amorphous InGaZnO_x (In/Ga/Zn molar ratio 1/3/6), O atom (of a hydroxyl; neighbours Ga at 1.93 Å (which has 4 O), Zn at 2.09 Å (4 O); H at 0.971 Å; 0.97 Å from the defect) at interstitial H (charge +1; as a hydroxyl; nearest metals Ga at 2.5 Å, Zn at 2.6 Å, In at 3.0 Å, Zn at 3.0 Å and Zn at 3.1 Å) / HSE06 on r2SCAN geometries (remark: such values missed their lab check; a learned potential made the glass) / quadrupole coupling C_Q of ¹⁷O -6.28 MHz / field-gradient asymmetry η 0.60
amorphous InGaZnO_x (In/Ga/Zn molar ratio 2/1/3), In atom (bonded to 6 O at 2.08 to 2.50 Å), defect-free, quenched sample 6 / r2SCAN (remark: such values missed their lab check, which had only other elements; a learned potential made the glass) / quadrupole coupling C_Q of ¹¹⁵In 162 MHz / field-gradient asymmetry η 0.72
InGaZnO4 in P2/m, F on O's site next to W on In's site, with its cations ordered, on the In site with 6 O neighbours at a mean 2.19 Å and the O site with 1 Ga + 3 In neighbours at a mean 2.15 Å, net spin 1 μB at charge +3 and 2 μB at charge +2 / DD-r2SCAN + one-dimensional multiphonon theory with HSE06 coupling (remark: the pair isn't bound at some charges; from an extrapolated curve; other routes probably dominate; such values missed their lab check badly, and real capture can be far faster) / direct multiphonon capture cross-section at 300 K (electron capture at charge +3) 1.5e-15 cm²
quartz (SiO2) in P3221, No. 154, complex formed by Al incorporated on the Si sublattice and a K interstitial (Al_Si–K_i), charge +1, spin 1/2, about C1 symmetry, nucleus: Al with 4 O at 1.68 to 1.79 Å, part of the defect, 1.79 Å from the atom with the most spin / PBEsol on HSE06 geometries (remark: HSE06, which gave the structure, may spread the hole too far; the isotropic part lacks core polarization) / isotropic ²⁷Al hyperfine coupling a -21.9 MHz / axial ²⁷Al hyperfine coupling b (A∥ = a + 2b) -0.57 MHz
Si(100)(2×1) with two Br atoms per dimer (one on each Si), etch step (*Si)2SiBr2 + HF(g) → (*Si)SiBr2F + *SiH (HF breaking the Si-Si back bond; once the site has reacted with 1 Br2), 1.18 nm² cell / rev-vdW-DF2//r2SCAN+rVV10 (remark: r2SCAN+rVV10 missed its lab check on barriers; includes the strain of a crowded layer; one ligand starts as a bridge to another atom) / activation barrier (from the adsorbed state) 1.69 eV / transition-state energy (relative to the separated reactants) 1.51 eV / reverse barrier 2.11 eV
rutile TiO2 in P42/mnm, Ir on Ti's site, net spin 2 μB at charge +3 and 3 μB at charge +2 / r2SCAN (remark: the spin is unsure; depends on the cell's size; such values missed their lab check) / effective phonon energy (charge +3, along the +3/+2 configuration coordinate) 49 meV / relaxation energy (charge +2, from the geometry of charge +3) 0.52 eV / Huang Rhys factor (charge +2, from the geometry of charge +3) 7.7 / effective phonon energy (charge +2, along the +3/+2 configuration coordinate) 52 meV / emission width at 0 K (electron capture at charge +3) 0.46 eV
monoclinic HfO2, complex formed by C incorporated on the O sublattice and S incorporated on the O sublattice (CO–SO), charge +1, spin 1/2, on the O site with 3 Hf at a mean 2.08 Å and the O site with 3 Hf at a mean 2.08 Å, about C1 symmetry, nucleus: Hf with 6 O at 2.04 to 2.23 Å and 1 C at 2.37 Å, 2.37 Å from the atom with the most spin / r2SCAN on HSE06 geometries (remark: the isotropic part lacks core polarization) / isotropic ¹⁷⁷Hf hyperfine coupling a 61.7 MHz / axial ¹⁷⁷Hf hyperfine coupling b (A∥ = a + 2b) 7.25 MHz
H-covered Ge(001)-2×1, reaction Si3H8(g) + H* → Si2H5* + SiH4(g) (exchange with a surface group; the molecule's Si atom gives one of its own H atoms to the leaving group, and takes the surface's) at a surface Sn atom next to Ge, 2.56 nm² cell / transition-state theory on ωB97M-V//r2SCAN+rVV10 with a CCSD(T) cluster correction (remark: not checked against measurements; a lower path may exist) / log10 of the rate of crossing the barrier in s⁻¹ (from the gas at 1 Torr, per free site, 300 °C) -10.1 / log10 of the rate of crossing the barrier in s⁻¹ (from the gas at 1 Torr, per free site, 400 °C) -8.4 / log10 of the rate of crossing the barrier in s⁻¹ (from the gas at 1 Torr, per free site, 500 °C) -7.1 / log10 of the rate constant of crossing the barrier in s⁻¹ (from the adsorbed state, 300 °C) -3.0 / log10 of the rate constant of crossing the barrier in s⁻¹ (from the adsorbed state, 400 °C) -0.6 / log10 of the rate constant of crossing the barrier in s⁻¹ (from the adsorbed state, 500 °C) 1.2
host La-O bond close to the interface of an amorphous La2O3 film on amorphous HfO2, 0.9 Å into the amorphous HfO2 from interface 1, total charge 0, reaction: La-O + H2 → La-H + H-O / r2SCAN (remark: one path at one site in one model; the H2 is bound to the site; not checked against measurements) / energy of the initial state relative to the neutral site alone and H2 in the gas 1.19 eV / energy of the transition state relative to the neutral site alone and H2 in the gas 1.65 eV / energy of the final state relative to the neutral site alone and H2 in the gas 1.36 eV
β-Ga2O3, complex formed by Si incorporated on the Ga sublattice and Zn incorporated on the Ga sublattice (SiGa–ZnGa), charge +1, spin 1/2, on the Ga site with 4 O at a mean 1.84 Å and the Ga site with 4 O at a mean 1.84 Å, about C1 symmetry, nucleus: O with 2 Ga at 1.91 to 2.03 Å and 1 Zn at 2.02 Å, with the most spin / HSE06 / net p spin on the atom (in its PAW sphere) 0.602 electrons
Cd-Se hydrolysis step in acidic wet etching of CdSe (modeled by the Cd(OH)(H2O)2-SeH cluster) with aqueous H3O⁺, 3 further explicit waters, etchant at 1 mol/L, hydrolysis / ωB97M-V/SMD//B3LYP-D4 (remark: this method missed its lab check; a structure keeps a stray imaginary mode; includes the metal's uptake of water; the metal may hold too few waters) / electronic energy of the transition state relative to the separated reactants (2 Cd-O bonds form and Cd-Se breaks) -77.4 kJ/mol
amorphous InZnO_x (In/Zn = 1/1), Zn atom (bonded to 4 O; 2.16 Å from the defect) at an O vacancy (charge +2; the missing O was bonded to 1 In and 3 Zn; nearest metals In at 1.9 Å, Zn at 2.2 Å, Zn at 2.6 Å, Zn at 3.0 Å and Zn at 3.3 Å) / HSE06 on r2SCAN geometries (remark: such values missed their lab check; a learned potential made the glass; includes a lasting rearrangement of the glass) / quadrupole coupling C_Q of ⁶⁷Zn -26.8 MHz